Formula & Space group & Method & Net magnetic moment [μB per atom] \\
\hline
BaCa$_2$PbH$_2$ & P$\bar{3}$m1, no. 164 & r2SCAN & 0.0 \\
BiI3 & C2/m & r2SCAN+D4 & 0.0 \\